First-principles data

When an ordered monolayer of the carboxylic acid C13H23F3O2 (R-COOH → RCOO* + H*, R = 12,12,12-trifluorododecyl, H* on a surface anion) on uncoated AlN(10$\bar{1}$0) substrate (grafting density 2.59 molecules/nm², 2 per simulation cell) is calculated with BEEF-vdW on rev-vdW-DF2 geometries (remark: not checked against measurements), the monolayer formation energy per molecule from the uncoated substrate and the vapor (negative values favorable) is -5.15 eV. We ran optB88-vdW on rev-vdW-DF2 geometries on an ordered monolayer of the carboxylic acid C11H5F17O2 (R-COOH → RCOO* + H*, R = 1H,1H,2H,2H-perfluorodecyl, H* on a surface anion) on pristine α-Al$_{2}$O$_{3}$(1$\bar{1}$02) (grafting density 3.08 molecules/nm², 3 per simulation cell) (remark: not checked against measurements) and found that its monolayer formation energy per molecule from the uncoated substrate and the vapor (negative values favorable) is -4.25 eV. When an ordered monolayer of the thiol C7H8S (R-SH → RS* + ½ H2, R = benzyl) on pristine (100) facet of Cu (grafting density 3.94 molecules/nm², 2 per simulation cell) is calculated with rev-vdW-DF2 (remark: not checked against measurements; without the metal adatoms that real thiolates bind), the monolayer formation energy per molecule from the uncoated substrate and the vapor (negative values favorable) is -1.85 eV and the monolayer formation energy per unit area from the uncoated surface and the gas (negative if favourable) is -7.3 eV/nm². We ran optB88-vdW on rev-vdW-DF2 geometries on an ordered monolayer of the thiol C11H22S (R-SH → RS* + H*, R = undec-10-enyl, H* on a surface anion) on ZrO$_{2}$($\bar{1}$11) (monoclinic, clean surface) (grafting density 4.51 molecules/nm², 2 per simulation cell) (remark: not checked against measurements; protons moved, so the layer isn't quite the equation's product) and found that its monolayer formation energy per molecule from the uncoated substrate and the vapor (negative values favorable) is -2.29 eV.